Simulation summary

Cr2RhO4 in Fd-3m / r2SCAN meta-GGA / magnetic moment 0.4 μB per atom
cubic Cs$_{2}$TlFeCl$_{6}$ in Fm$\bar{3}$m, No. 225 / r²SCAN+rVV10 / magnetic moment 0.0 μB per atom
BiOF in Pnma / HSE06 hybrid DFT / magnetic moment 0.0 μB per atom
Dy2Rh3Si in R-3m / DFT (PBE) (remark: 4f moments left out) / magnetic moment 0.0 μB per atom